Simulation summary

When K2CaMgBi2 (Pccm) is calculated with r2SCAN+rVV10, the magnetic moment is 0.00 μB/atom.
We ran r2SCANh on Ba2Sr2Bi2O9 (P-3m1) and found that its magnetic moment is 0.00 μB/atom.
We ran r2SCAN on RbB2O3F (P-3) and found that its magnetic moment is 0.00 μB/atom.
We ran r2SCAN on PbHgF6 (P312) and found that its magnetic moment is 0.00 μB/atom.
We ran PBE on Rb2LiAlF6 (R-3m) and found that its magnetic moment is 0.00 μB/atom.
When epsilon-cobalt (P4_132) is calculated with r2SCAN, the magnetic moment is 1.81 μB/atom. Experimentally, Co (hcp, P63/mmc) has a saturation moment per atom of 1.715 μB (0 K).
We ran r2SCAN+rVV10 on Ho2SeS2 (C2) (remark: 4f moments left out) and found that its magnetic moment is 0.00 μB/atom.
When nickel trichloride (Fdd2) is calculated with PBE, the magnetic moment is 0.00 μB/atom.
We ran r2SCAN on TlCdGd (P6_3mc) and found that its magnetic moment is 0.00 μB/atom.
We ran r2SCAN+U on Ni4Mg3O8 (R-3m) and found that its magnetic moment is 0.00 μB/atom.
We ran r2SCANh on Be3Zn2MgSe6 (C222) and found that its magnetic moment is 0.00 μB/atom.
We ran r2SCAN+U on Cu2Co9O11 (P-3m1) (remark: the magnetic order is undecided) and found that its magnetic moment is 0.00 μB/atom.